Simulation summary

We ran r2SCAN meta-GGA on a (1 1 0)-oriented surface of MgIn intermetallic [Fd-3m, No. 227] and found that its work function is 3.74 eV.
When a (1 0 0)-oriented surface of LiMgGa intermetallic [Pnma, No. 62] is calculated with r2SCAN meta-GGA, the work function is 3.23 eV.
We ran r2SCAN meta-GGA on a (12-32)-oriented surface of Gd2Ir3Zn intermetallic [R-3m, No. 166] and found that its work function is 3.62 eV.
We ran r2SCAN meta-GGA on a (0 1 0)-oriented surface of gallium tantalum niobium oxide (Ga2TaNb3O12) [Cmmm, No. 65] and found that its work function is 4.08 eV.
When a (0 0 1)-oriented surface of thorium arsenide (Th3As4) [Pnma, No. 62] is calculated with r2SCAN meta-GGA, the work function is 5.04 eV.
When a (0001)-oriented surface of chromium technetium carbide (Cr3Tc2C4) [P63/mmc, No. 194] (non-spin-polarized) is calculated with r2SCAN meta-GGA, the work function is 4.33 eV.
We ran r2SCAN meta-GGA on a (0 0 1)-oriented surface of platinum iridium selenide (Pt4IrSe4) [P21/c, No. 14] and found that its work function is 5.31 eV.
We ran r2SCAN meta-GGA on the (10-13) surface of TaNbB4 [P6/mmm] and found that its work function is 4.37 eV.